Calculated properties

| Crystal | Symmetry | System | Functional | Remark | Result |
|---|---|---|---|---|---|
| gaseous Ti(NCO)(NMe2)3 | - | name: tris(dimethylamido)(isocyanato)titanium | binary-encounter-Bethe (BEB) theory on Hartree-Fock orbitals with an ωB97M-V threshold | not checked against measurements | total cross section for ionization by electron impact at 70 eV 30.5 Å²; total cross section for ionization by electron impact at 100 eV 30.2 Å²; total cross section for ionization by electron impact at 200 eV 24.5 Å²; total cross section for ionization by electron impact at 500 eV 14.6 Å²; total cross section for ionization by electron impact at 1000 eV 8.92 Å² |
| Cl-adsorbed Ir(100) (θ = 20.4 Cl/nm², initially adsorbate-free surface) | - | reaction Cl(g) → Cl(surface), in-plane supercell area: 1.18 nm2 | r2SCAN+rVV10 | this method missed its lab check; a rebuilt layer, which a real surface needn't reach; r2SCAN+rVV10's magnetism here may be an artefact | coverage-averaged reaction energy, 0 → this coverage -2.53 eV |
| bare Co(0001) | - | C atom (in CH3N; bonded to 3 H and N) of the adsorbed product of the step NMe2* → NMe* + CH3* (earlier: NMe2 is adsorbed alone), coverage 1.19 per nm² | PBEsol ΔSCF on r2SCAN+rVV10 geometries | its lab check passed, but had no case like this; the product may have lower forms | E_B(C 1s) (E_F = 0, calibrated to one experimental line) 285.12 eV |
| beta-SiC | - | B–N defect pair (B(C)–N(C)), 3C polytype, charge +1, spin 1/2, about Cs symmetry, nucleus: Si with 4 C at 1.88 to 1.90 Å, 4.76 Å from the atom with the most spin, mean of 2 alike | r2SCAN on HSE06 geometries | - | integrated spin magnetization in the atom's Voronoi volume 0.011 electrons |
| (101)-oriented alpha-cristobalite SiO2 with a silanol number of 4.9 OH/nm2 (all single silanols) | - | reaction O-SiH(NMe2)2* + tBuOH → O-SiH(NMe2)(OtBu)* + HNMe2 (co-reactant's ligand exchange; following O-H* + SiH(NMe2)3 → O-SiH(NMe2)2* + HNMe2; the grafted Si is bonded to one O of the surface), computational cell spanning 1.63 nm^2 | HSE06-D3(BJ)//r2SCAN+rVV10 with a ωB97M-V cluster correction | r2SCAN+rVV10 missed its lab check on barriers; a higher saddle may lie on the way | activation energy E_a measured from the adsorbed state 1.29 eV; ΔE‡ relative to separated reactants 0.41 eV; reverse barrier from the adsorbed products 1.24 eV; overall energy barrier including desorption (largest rise from any state to a subsequent one) 1.29 eV |
| an O vacancy with added N near the interface of amorphous HfO2 on amorphous In2O3 | - | 6.5 Å into the amorphous In2O3 from interface 1 | r²SCAN | one site in one model; one charge is only metastable; the glass itself may hold the carrier; the defect moves or rebonds away from this site; includes a wider rearrangement of the stack; an unsure charge correction; its depth differs with its charge; the same calculation in HSE06 missed its lab check | defect level (+5/+4) above E_V of a-In2O3 1.57 eV |
| reaction CHCCHCHCHCCH* + O* → CHCCHCHCHCC* + OH* on the Rh(100) surface | - | - | r2SCAN+rVV10//rev-vdW-DF2 | not checked against measurements | ΔE_r (each adsorbed species calculated separately) 0.16 eV |
| hydroxylated monoclinic HfO2(-111), with 2.3 terminal OH and 2.3 bridging OH per nm² | - | C atom (in C3H7AlO; bonded to 3 H and C; one of 2 alike) of the adsorbed product of the step O-H* + O-AlMe(OiPr)* → (O)2Al(OiPr)* + CH4 (earlier: AlMe2(OiPr) monomer binds at O-H and loses Me as CH4), coverage 0.76 per nm² | r2SCAN ΔSCF on r2SCAN+rVV10 geometries | not checked against measurements; the product may have lower forms | C 1s CLS (zero at C attached to 3 H and C in gas-phase Me2AlOiPr) -0.51 eV; initial-state part of the C 1s shift (relative to C bonded to 3 H and C in gaseous AlMe2(OiPr)) 0.53 eV; final-state (screening) contribution to the C 1s core-level binding-energy shift relative to C bonded to 3 H and C in gaseous AlMe2(OiPr) -1.04 eV |
| amorphous Ga2O3 | - | Ga atom (bonded to 4 O; to 5 O without the defect; 2.49 Å from the defect) at an O vacancy (charge +2; the missing O was bonded to 4 Ga; nearest metals Ga at 2.0 Å, Ga at 2.1 Å, Ga at 2.5 Å, Ga at 2.7 Å and Ga at 3.1 Å) | LAK on r2SCAN geometries | such values missed their lab check; a learned potential made the glass | ⁷¹Ga QCC (C_Q) 13.9 MHz |
| Ti | P63/mmc | free-standing 5.1 nm thick (0001) film, 22 atomic layers, 300 K, current along [11-20] | RPBE on rescaled r2SCAN geometries | not checked against measurements; functionals differ widely on its moments | ballistic-limit G/W (chemical potential shift Δμ = -0.2 eV) 36.7 G₀/nm; ballistic-limit G/W (chemical potential shift Δμ = -0.1 eV) 36.9 G₀/nm; ballistic-limit G/W (chemical potential shift Δμ = +0.1 eV) 49.8 G₀/nm; ballistic-limit G/W (chemical potential shift Δμ = +0.2 eV) 67.8 G₀/nm |
| bare Si(001)-2×1 | - | band of the symmetric C-H stretch of CH3 bonded to Si (one mode per cell) at the reacting site after the step SiH3CH3(g) → SiH2CH3* + H* (at the two atoms of one dimer (bare Si and bare Si)), slab model with a cell area of 2.4 nm² | r2SCAN+rVV10 | not checked against measurements; the product may have lower forms | absolute IR intensity A per cell (E-field perpendicular to the surface) 0.1 km/mol |
| CoAl | Pm-3m | randomly placed interstitial O atoms, 11.8 per 100 lattice sites, begun with parallel moments, atoms at rest, averaged over directions, two spin channels in parallel | PBEsol + Kubo-Greenwood | not checked against measurements; spin mixing could raise it; the interstitials may not be on their most stable site; another site could change it twofold or more; not fully relaxed | residual (zero-temperature) resistivity 220 μΩ-cm; residual resistivity per unit defect concentration 19 μΩ cm per % of sites |
| strontium- and hafnium-codoped wurtzite AlN, with 12.5% and 12.5% of cation sites occupied, respectively | - | zero stress, single Al36Sr6Hf6N48 SQS, monodomain state | r²SCAN | not checked against measurements | C11 279 GPa; C12 125 GPa; C13 106 GPa; C33 261 GPa; C44 82 GPa |
| the reaction Pt(CO)* → Pt* + CO* on Si-terminated PtSi(011) (axes b < a < c) precovered with 12.7 Pt per nm² | - | 1.58 nm² cell | RPBE//rev-vdW-DF2 | the surface itself rearranges; the layer rearranges into a lower form than its reference; the layer has a lower arrangement that the search missed; the barrier may be too high, as the path starts above the reactants' lowest state; counts from the reactant's rearranged layer; the top may be too high, as its layer is in a higher form than the reactant's; the layer is metastable | E_a from the adsorbed reactant 0.80 eV |
| polar monolayer CuGaP2Se6 carrying a H-MoTe2 monolayer on top | - | √3×√3 on 1×1 cells, rotated by 30°, the polar layer strained to fit, the polar layer's dipole towards H-MoTe2, which lies on its side with the Cu | r2SCAN+rVV10 | not checked against measurements; the polarity is only the starting one, as the polar layer doesn't keep both | VBM w.r.t. upper vacuum, at Γ (folded supercell zone) -5.083 eV; contribution of layer 1 from the bottom to the valence band maximum 0.00 %; contribution of layer 2 from the bottom to the valence band maximum 100 %; conduction band minimum relative to the vacuum above (at K in the supercell's folded zone) -4.200 eV; fraction of the CBM state localized on layer 1 from the bottom 96 %; fraction of the CBM state localized on layer 2 from the bottom 4 % |
| sphalerite ZnTe | - | boron incorporated on the zinc sublattice, 1×10²⁰ cm⁻³ of defects in the +1 charge state, neglecting phonon-carrier scattering | r2SCAN + T-matrix and Boltzmann transport | this method missed its lab check on dopants that give free carriers; the defect's scattering is probably a little low | average inverse phonon lifetime due to defects at 0.5 THz 0.057 ns⁻¹; average inverse phonon lifetime due to defects at 1 THz 1.9 ns⁻¹; average inverse phonon lifetime due to defects at 1.5 THz 22 ns⁻¹; average inverse phonon lifetime due to defects at 2 THz 58 ns⁻¹ |
| TiN | Fm-3m, #225 | dissolved Ir, chemical-potential range limited by precipitation of the pure elements or by vacancies forming spontaneously, without other compounds as competing phases | RPBE on r2SCAN geometries | the same calculation in r2SCAN missed its lab check | Q (V_Ti mechanism, equilibrium, Ti-rich, from the most stable site) 5.37 eV; activation energy for N-vacancy-mediated diffusion at equilibrium under Ti-rich conditions, referenced to the most stable site 2.75 eV; activation energy for Ti-vacancy-mediated diffusion at equilibrium under N-rich conditions, referenced to the most stable site 3.05 eV; Q (V_N mechanism, equilibrium, N-rich, from the most stable site) 7.48 eV |
| in-plane H diffusion at the Al(111)/TiN(111) coincidence interface (Ti-terminated TiN) | - | commensurate 13:12 interface supercell, rotated 16.1°, TiN strained -1.7%/-1.7% | RPBE | the same calculation in r2SCAN missed its lab check; an idealized interface | Q = E_f + E_m along [-101] (E_f = 0 if no defect must form) 0.39 eV; Q = E_f + E_m along [1-21] (E_f = 0 if no defect must form) 0.39 eV; activation energy in the easiest direction minus the bulk value 0.21 eV; E_a,gb(min) − E_a,bulk + ΔE_seg -0.39 eV |
| aqueous-phase Si–F bond scission in Si(OH)3-F by water (aided by H3PO4) | - | 3 additional explicit water molecules, 1 M etchant, associative mechanism | ωB97M-V/C-PCM//B3LYP-D4 | this method missed its lab check | Gibbs free energy of the first intermediate (adduct) relative to the separated reactants at 25 °C 37.1 kJ/mol; ΔG_PC relative to isolated reactants (T = 25 °C) 35.3 kJ/mol |
| In-Zn-O in the amorphous phase (In:Zn at. ratio 5:1) | - | In atom (bonded to 6 O; 3.51 Å from the defect) at interstitial H (charge -1; as a hydroxyl; nearest metals Zn at 2.6 Å, In at 2.6 Å, In at 2.7 Å, In at 2.8 Å and In at 2.8 Å) | LAK on r2SCAN geometries | such values missed their lab check, which had only other elements; a learned potential made the glass; it may ionize in a larger cell; metals trap two of the electrons, and in HSE06 such forms are almost never as stable as charge +1; includes a lasting rearrangement of the glass | ¹¹⁵In nuclear quadrupole coupling constant (C_Q) -115 MHz |
| (0001) surface of β-Si3N4 with NH2 and NH coverages of 6.0 and 6.0 nm⁻² | - | Hf atom (in a molecule with no bond to the surface; bonded to 4 N) of intact adsorbed Hf(NMe2)4, surface coverage 0.67 nm⁻² | PBEsol ΔSCF on r2SCAN+rVV10 geometries | not checked against measurements; less sure for a transition metal in a compound | Hf 4f7/2 core-level binding energy shift relative to hafnium bonded to 4 nitrogen atoms in gas-phase tetrakis(dimethylamido)hafnium -0.62 eV |
| monoclinic ZrO2 | P21/c, #14 | N–F defect pair (N(O)–F(i)), charge -1, spin 1/2, on the O site with 3 Zr at a mean 2.09 Å, about C1 symmetry, nucleus: Zr with 7 O at 2.05 to 2.29 Å, 4.4 Å from the atom with the most spin | HSE06 | this charge is never the stable one; the isotropic part lacks core polarization | b(⁹¹Zr) (axial hf coupling, A∥ = a + 2b) -1.20 MHz |
| SiGe model cluster Si(GeH3)(SiH3)(OH)-GeH3 at the second intermediate of its silicon–germanium bond cleavage by HF in aqueous medium | - | 3 further explicit waters, etchant at 1 mol/L, associative path; at this point: with the bond broken and a new group on the center | ωB97M-V/SMD//B3LYP-D4 | - | charge of the central Si in Knizia's intrinsic atomic orbital scheme 1.13 e; IAO-derived partial atomic charge on the Ge being displaced -0.32 e; Si-F WBO (newly formed bond) 0.59 |
| GaN(10-10), with one NH2 on each top Ga and one H on each top N | - | reaction N-H* + AlMe3 → N-AlMe2* + CH4 (first ligand exchange), 0.99 nm² cell | r2SCAN+rVV10 | - | new Al-N bond length in the product 1.84 Å |
| InGaZnO4 | - | recoiling O atom, layered, Ga/Zn-ordered structure, axes b < a < c, bonded to 3 In and 1 Zn, 182-atom cell at 0 K, kicked along [-0.74 1 -0.52], 51° from pointing at a bonded neighbour, on a line that passes 0.7 Å from the Ga atom 3.8 Å ahead, one trajectory after a recoil of 17.2 eV | r2SCAN molecular dynamics | may be off, as a trajectory didn't conserve energy well | recoil atom kinetic energy after 3.12 fs 16.16 eV; recoil atom kinetic energy after 3.91 fs 15.65 eV; recoil atom kinetic energy after 5.49 fs 14.51 eV; recoil atom kinetic energy after 8.8 fs 12.46 eV; recoil atom kinetic energy after 12.37 fs 10.70 eV; recoil atom kinetic energy after 18.28 fs 7.25 eV |
| In-Ga-O in the amorphous phase (In:Ga at. ratio 1:2) | - | O atom (bonded to 2 In and 2 Ga; 2.60 Å from the defect) at an O vacancy (charge 0; the missing O was bonded to 3 In and 1 Ga; nearest metals In at 1.7 Å, Ga at 2.1 Å, In at 2.3 Å, In at 2.4 Å and Ga at 3.0 Å) | r²SCAN | not checked against measurements; a learned potential made the glass; with the core hole its sign may differ | O 1s XPS binding energy shift (initial-state approximation) referenced to the mean of all O sites in the defect-free film -0.02 eV; O 1s binding energy shift without final-state effects, relative to the same atom in the absence of the defect 0.28 eV |
| arsenic vacancy near the Al2O3/In0.5Ga0.5As(110) interface | - | d = 3.1 Å from interface 1 on the In0.5Ga0.5As side, upper In0.5Ga0.5As (110) face contacting Al2O3, 2×Ga + 2×In coordination | r²SCAN | one site in one model; one charge is only metastable; includes a wider rearrangement of the stack; not converged with the cell's size; the same calculation in HSE06 missed its lab check | ε(0/-1) − E_VBM, In0.5Ga0.5As 0.56 eV; ε(-1/-2) − E_VBM, In0.5Ga0.5As 0.55 eV; ε(-1/-3) − E_VBM, In0.5Ga0.5As 0.66 eV; ε(-2/-3) − E_VBM, In0.5Ga0.5As 0.77 eV |
| gaseous Mo(CO) | - | name: carbonylmolybdenum | G0W0@ωB97X-D3(BJ)//ωB97X-D3(BJ) | not checked against measurements | ionization energy of occupied level 7, counted from the highest, degenerate levels grouped 14.2 eV; ionization energy of occupied level 8, counted from the highest, degenerate levels grouped 14.5 eV; ionization energy of occupied level 9, counted from the highest, degenerate levels grouped 17.7 eV; ionization energy of occupied level 10, counted from the highest, degenerate levels grouped 33.0 eV |
| wet chemical oxidation of the Si-Ge bond in SiGe (cluster model SiH2(GeH3)-GeH3) by HO2⁻ in water | - | explicit solvation by 2 extra H2O, etchant conc. 1 M, nonconcerted oxidation, alternate mechanism to the lowest found | ωB97M-V/C-PCM//B3LYP-D4 | this method missed its lab check; rough, as a constrained structure stands in for a saddle; ωB97M-V's barriers for Ge and SiGe are far above those from measured etch rates | Gibbs free energy barrier at 25 °C (largest rise from the reactants or any preceding minimum) 52.6 kJ/mol |
| NbCl5 adsorbed on Si-terminated NbSi2(10-12) precovered with 7.8 Cl per nm² | - | 1.53 nm² cell | RPBE//rev-vdW-DF2 | the same calculation in rev-vdW-DF2 missed its lab check on clean surfaces; the surface itself rearranges; the layer has a lower arrangement that the search missed | adsorption energy E_ads (negative = bound) 0.30 eV |
| wurtzite-phase Al0.86B0.14N(0001) film with top and bottom WSi2(110) electrodes shorted together | - | 8 cation planes thick, ordered alloy with zigzag chains of the rarer cation, tetragonal WSi2 strained to fit the film, single domain | RPBE on r2SCAN+rVV10 geometries | the same calculation in HSE06 missed its lab check; an interface reacted | electron barrier Φ_e at the interface with negative bound polarization charge 2.66 eV; conduction-band offset from the electrode Fermi level (P toward the interface) 2.20 eV; Φ_p (P pointing away from the interface) 1.84 eV; E_F − E_V at the interface that the polarisation points towards 2.29 eV |
| the reaction Al(CH3CH(CH2)CH3)2(hfac)* → Al(CH3CH(CH2)CH3)(hfac)* + CH3CH(CH2)CH3* on Al/Cu-terminated η2-CuAl(001) (axes b < c < a) | - | hfac: hexafluoroacetylacetonate | r2SCAN+rVV10//rev-vdW-DF2 | the same calculation in rev-vdW-DF2 missed its lab check; an earlier saddle may be higher | E_a from the adsorbed reactant 0.16 eV; transition-state energy referenced to the vapour-phase reactant -3.12 eV |